{"formula": "InGaZnO4 in the amorphous phase", "case": "O atom (bonded to 1 In and 2 Ga; 3.76 Å from the defect) at an O vacancy (charge +2; the missing O was bonded to 2 In and 2 Zn; nearest metals Zn at 2.0 Å, In at 2.2 Å, In at 2.5 Å, Zn at 2.6 Å and Ga at 3.1 Å)", "xc": "LAK on r2SCAN geometries", "remark": "such values missed their lab check; a learned potential made the glass; includes a lasting rearrangement of the glass", "¹⁷O QCC (C_Q) [MHz]": 4.67}